Simulation summary

In2GaAlO4 (P-3m1) / MACE-MPA-0 (machine-learned potential) (remark: without LO-TO splitting) / highest Γ-point phonon frequency 585 1/cm
YGa2AlN4 (I-4m2) / PET-OMAD-S (machine-learned potential) (remark: without LO-TO splitting) / highest Γ-point phonon frequency 703 1/cm